Simulation summary

## monoclinic hafnium oxide, complex formed by a substitutional sulfur impurity at the oxygen site and a substitutional calcium impurity at the hafnium site (SO–CaHf), -2 charge state, on the oxygen site with 3 hafnium neighbors between 2.04 and 2.14 Å
DFT (r2SCAN) results
remark: such values missed their lab check, which had only other elements; the frozen core may make Hf's shifts 10 to 20% too large
Hf 4f initial-state CLS (binding-energy scale, perfect-crystal reference) of one atom at a distance of 2.7 Å from the defect centre: -0.49 eV
Hf 4f initial-state CLS (binding-energy scale, perfect-crystal reference) of one atom at a distance of 2.8 Å from the defect centre: -0.49 eV
Hf 4f initial-state CLS (binding-energy scale, perfect-crystal reference) of one atom at a distance of 4.0 Å from the defect centre: -0.28 eV

## HfZrO4 [Pc], F on O's site next to Sr on Hf's site, polar orthorhombic phase, Hf and Zr in alternate (001) planes, charge -1, on the O site with 2 Hf at 2.04 to 2.13 Å and 1 Zr at 2.17 Å
DFT (r2SCAN) results
remark: such values missed their lab check, which had only other elements
Hf 4f initial-state CLS (binding-energy scale, perfect-crystal reference) of one atom at a distance of 2.9 Å from the defect centre: 0.08 eV
Zr 3d initial-state CLS (binding-energy scale, perfect-crystal reference) of one atom at a distance of 2.9 Å from the defect centre: -0.03 eV
Zr 3d initial-state CLS (binding-energy scale, perfect-crystal reference) of one atom at a distance of 3.4 Å from the defect centre: -0.34 eV
Hf 4f initial-state CLS (binding-energy scale, perfect-crystal reference) of one atom at a distance of 3.6 Å from the defect centre: -0.33 eV